Computed values

magnesium titanium trioxide in P1̄, (100) facet, d_slab = 10.0 Å | HSE06 | calculated lowest direct band-gap energy E_dir 5.215 eV [measured: bulk MgTiO3 (R-3): band gap = 3.7 eV (298 K)]
InAl4Sb5 in I-4m2, (100) surface, 4.4 Å film | rev-vdW-DF2 | ionization energy 5.1 eV
Zr₂GaC in R3m, substitutional In on the Ga site (In_Ga), substitution level 1/7 | r2SCAN | substitution energy E_sub 0.1 eV
Hf₂Nb₂TiC₅ in R3m, substitutional Ta on the Ti site (Ta_Ti), substitution level 1/4 | LDA (remark: doubtful: it includes the strain energy of another functional's geometry) | substitution energy E_sub 0.1 eV
Sc₂HfIr₂ in P3̄m1, (112̄0) facet, d_slab = 6.7 Å | PBEsol | surface energy 1.8 J/m²
CaYCu₂Ge₂ in P3̄m1, (112̄0) facet, d_slab = 4.2 Å | PBEsol | mean density of states in a window of roughly ±0.2 eV centred on E_F 0.825 states/eV per atom
Ag5Te2Se in C2/c, (110) surface, 8.7 Å film | PBEsol | conduction band minimum below the vacuum level 5.2 eV
Cs2SrSn2Se4 in C2/m | r2SCAN | ΔH_f -1.3 eV/atom
MgCdZnSe₃ in P3m1, neutral Zn vacancy (V_Zn), 54 atoms per supercell | rev-vdW-DF2 (remark: doubtful: the moment doesn't fit the electron count, so bands are partly filled on this k-mesh) | net spin magnetic moment per cell 0.543 μB | largest local magnetic moment (spin contribution) 0.073 μB
SrMgAu₅ in I4̄m2, (100) facet, d_slab = 3.6 Å | r2SCAN | vacuum work function 4.8 eV
Tl₂LiAgBr₂Cl₂ in Pmm2 | r2SCAN | average volume per atom 28 Å³ per atom
Ga3AlP2Sb2 in R3m, (11-20) surface, 6.1 Å film | HSE06 | calculated bandgap energy 0.7 eV